First-principles data

When Sn3Ge3N8 (Pm) ((001) in-plane biaxial strain of -3%, no out-of-plane cell relaxation) is calculated with PBEsol, the electron effective mass m* is 0.20 m0.